First-principles data

crystal & space group & case & method & result \\
\hline
Ga2AlNP2 & #156 & +1% biaxial strain in the (0001) plane & PBEsol+D3 & E(ε) − E(0) 2.189 meV/atom; mean biaxial stress (tension positive) 1.947 GPa \\
PbSnSeTe & Amm2 & +2% biaxial strain in the (010) plane & LDA & E(ε) − E(0) 4.263 meV/atom; mean biaxial stress (tension positive) 1.116 GPa \\
magnesium boron nitride (Mg3BN3) & #123 & -0.8% biaxial strain in the (001) plane & optB88-vdW & E(ε) − E(0) 1.262 meV/atom; mean biaxial stress (tension positive) -2.376 GPa \\
Sn2PtS3Se3 & #156 & +2.4% uniaxial strain along [0001], other dimensions held & r²SCAN+D3(BJ) & E(ε) − E(0) 1.040 meV/atom; uniaxial normal stress (compression negative) 0.575 GPa \\